Q: What does HSE06 give for In substituting for Mg (site 2 of 4) in Ca3Mg7Ag4 (space group C2/m) (1 in 21)?
A: The DOS within ~0.4 eV of E_F is 0.445 states/eV per atom.

Task: estimate the r2SCAN result for Hf6C3N2O (space group P-1).
Answer: DOS within ~0.4 eV of E_F 0.220 states/eV per atom

Task: estimate the HSEsol result for W2TiMoSi4 (space group Pmm2).
Answer: DOS within ~0.4 eV of E_F 0.340 states/eV per atom

Q: What does AM05 give for a Ge substitutional on As (Ge_As) in BaIr2BAs (space group I4mm) (1-in-5 replacement)?
A: The DOS within ~0.4 eV of E_F is 0.367 states/eV per atom.

Q: What does PBEsol give for a Cd substitutional on In (Cd_In) in SrPtIn (space group P31m) (1-in-9 replacement)?
A: The DOS within ~0.4 eV of E_F is 0.497 states/eV per atom.

Q: What does HSE06 give for a neutral Zn vacancy (V_Zn) (next to 8 Hf, 2 Mn and 4 Zn) in Hf6MnZn5 (space group Immm) (24-site supercell)?
A: The DOS within ~0.4 eV of E_F is 0.459 states/eV per atom.

Q: What does r2SCAN give for a neutral native Au interstitial (Au_i) in Hf4AuS8 (space group I-4m2) (26-site supercell)?
A: The DOS within ~0.4 eV of E_F is 0.325 states/eV per atom.

Q: What does HSE06 give for a neutral H interstitial in ZrAuZn2 (space group F-43m) (32-atom cell)?
A: The DOS within ~0.4 eV of E_F is 0.299 states/eV per atom.

Task: estimate the PBEsol result for a Cd substitutional on Mn (Cd_Mn) in BaMnFeAs2 (space group I-4m2) (1-in-5 replacement) (remark: doubtful).
Answer: DOS within ~0.4 eV of E_F 0.786 states/eV per atom, spin polarisation in the vicinity of the Fermi level -12.84 %, total spin moment per cell 12.93 Bohr magnetons and maximum local spin moment 2.101 Bohr magnetons

Task: estimate the r2SCAN+SOC result for a Pb substitutional on vanadium (Pb_V) in VSi2 (space group P3212) (1-in-9 replacement).
Answer: DOS within ~0.4 eV of E_F 0.417 states/eV per atom

Q: What does PBEsol give for a neutral Ca-on-Ba antisite defect (Ca_Ba) in Ba2CaAu3Sn4 (space group P-4m2) (30-site supercell)?
A: The DOS within ~0.4 eV of E_F is 0.501 states/eV per atom.

Task: estimate the HSE06 result for a C substitutional on Si (C_Si) in Sr2AgGeSi2 (space group Fmmm) (1-in-8 replacement).
Answer: DOS within ~0.4 eV of E_F 0.144 states/eV per atom

Task: estimate the LDA result for YAgPd4Bi2 (space group P4/mmm).
Answer: DOS within ~0.4 eV of E_F 0.490 states/eV per atom

Q: What does HSE06 give for Co3Pd2 (space group P63/mmc)?
A: The DOS within ~0.4 eV of E_F is 0.368 states/eV per atom, the spin polarisation in the vicinity of the Fermi level is -35.80 % and the maximum local spin moment is 2.264 Bohr magnetons.

Q: What does vdW-DF3-opt2 give for a Ga substitutional on Au (Ga_Au) (next to 4 Ag and 8 Au) in Au5Ag4 (space group I4/mmm) (1-in-15 replacement) (remark: doubtful)?
A: The DOS within ~0.4 eV of E_F is 0.308 states/eV per atom.

Q: What does r2SCAN give for a Hf substitutional on Ti (Hf_Ti) (site 1 of 2) in Ti2VMoC4 (space group R3m) (1-in-8 replacement) (remark: doubtful: the cells may differ in a second way, such as a distortion that only some of them made, so their differences needn't come from the stated change)?
A: The DOS within ~0.4 eV of E_F is 0.345 states/eV per atom.

Q: What does HISS give for ScMnCo2C (space group P2/m)?
A: The DOS within ~0.4 eV of E_F is 0.142 states/eV per atom, the spin polarisation in the vicinity of the Fermi level is 44.57 % and the maximum local spin moment is 3.249 Bohr magnetons.

Task: estimate the r2SCAN+rVV10 result for Sc3ZrO6 (space group P21/m).
Answer: DOS within ~0.4 eV of E_F 0.095 states/eV per atom

Task: estimate the HSE06 result for a Co substitutional on Pt (Co_Pt) (site 2 of 3) in ZrTi4Pt3Si8 (space group Pm) (1-in-6 replacement).
Answer: DOS within ~0.4 eV of E_F 0.379 states/eV per atom

Task: estimate the PBEsol result for Zr4PtGa3 (space group P4/mmm).
Answer: DOS within ~0.4 eV of E_F 0.650 states/eV per atom

Task: estimate the PBEsol result for a Mo substitutional on vanadium (Mo_V) (4-fold site) in MgV4O10 (space group P-1) (1-in-8 replacement).
Answer: DOS within ~0.4 eV of E_F 0.322 states/eV per atom, spin polarisation in the vicinity of the Fermi level 76.44 %, total spin moment per cell 5 Bohr magnetons and maximum local spin moment 0.926 Bohr magnetons

Q: What does PBEsol give for neutral O at an interstitial site (O_i) in W2Ru5Co (space group Amm2) (32-site supercell)?
A: The DOS within ~0.4 eV of E_F is 0.840 states/eV per atom.

Task: estimate the r2SCAN+SOC result for Cu4GaP10 (space group R3m).
Answer: DOS within ~0.4 eV of E_F 0.329 states/eV per atom

Q: What does HSE06 give for Ta substituting for In in InTe (space group Fm-3m) (1 in 16)?
A: The DOS within ~0.4 eV of E_F is 0.370 states/eV per atom.